Calculated properties

Within HSE, monoclinic Ir2 Nb1 (space group #12) (lattice fixed to that of CrIr2) is found to have a calculated band gap of 0.00 eV.
Within optB88-vdW, triclinic C8H7ClO2Ru (space group #2) (biaxial ε∥ = +1%, (001) plane) is found to have a calculated band gap of 2.64 eV.
hexagonal As2 Ni1 W1 (space group #194) (lattice fixed to that of NiWP2) was studied in HSE, where its calculated band gap equals 0.00 eV.
Within HSE, LiHfRhGe (space group F-43m) is found to have a calculated band gap of 2.07 eV.
cubic Cr1 O6 Pb1 Sn1 Sr1 (space group #216) (lattice fixed to that of BaSrCrSnO6) was studied in GAM, where its calculated band gap equals 0.00 eV.
Within rev-vdW-DF2, monoclinic S6 Se1 Te1 W4 (space group #6) is found to have a calculated band gap of 0.73 eV.
Ag2AlGaSSe3 (space group P1) was studied in r²SCAN, where its calculated band gap equals 1.49 eV.
monoclinic Ca1 Ge1 Se4 Sn1 Sr1 (space group #10) was studied in HISS (remark: doubtful: the cells may differ in a second way, such as a distortion that only some of them made, so their differences needn't come from the stated change), where its calculated band gap equals 1.60 eV.
Within PBEsol+U, monoclinic Al1 Cu2 In1 O4 (space group #10) (biaxial ε∥ = -1%, (100) plane) is found to have a calculated band gap of 1.26 eV.
Ga6P4SbAs (space group C222) was studied in HLE16, where its calculated band gap equals 1.28 eV.
trigonal Re1 S4 Te2 W2 (space group #156) was studied in LDA, where its calculated band gap equals 0.00 eV.
Within HSE12, C15 ZrCo2 (biaxial ε∥ = +1%, (001) plane) is found to have a calculated band gap of 0.00 eV.
Within evGW0@r²SCAN, monoclinic Ge1 S4 Se4 Sn3 (space group #10) is found to have a calculated band gap of 1.43 eV.
Within HSE, Y2STeH2 (space group P-3m1) (on the lattice of La2STeH2) is found to have a calculated band gap of 2.40 eV.
Within evGW0@r²SCAN, tetragonal Al1 In1 Ir2 Mg2 Ti2 (space group #115) (biaxial ε∥ = -0.5%, (001) plane) is found to have a calculated band gap of 1.21 eV.
Ti2ZnN (space group P63/mmc) (+1.12% shear strain between [0001] and [11-20]) was studied in r²SCAN-L, where its calculated band gap equals 0.00 eV.